Simulation summary

crystal  case  theory  remark  direct MPE electron capture cross section at room temperature (initial charge -1) [cm²]  direct MPE electron capture cross section at 150 K (initial charge -1) [cm²]  direct MPE electron capture cross section at 450 K (initial charge -1) [cm²]  direct multiphonon electron capture coefficient at room temperature for the defect in charge state -1 [cm³/s]  thermal activation energy of σ$_n$ near 300 K, electron capture at q = -1 [eV]
antiferrodistortive SrTiO$_3$  substitutional silver impurity at the titanium site, total magnetic moment 2 μB for q = -1 and 1 μB for q = -2  HSE06 + one-dimensional multiphonon theory  the carrier changes its orbital on the way; depends on the cell's size; may include a distortion of the host itself; from an extrapolated curve; depends on where the coupling is taken; such values missed their lab check badly, and real capture can be far faster  4.7e-17  2.4e-17  8.4e-17  5.4e-10  0.03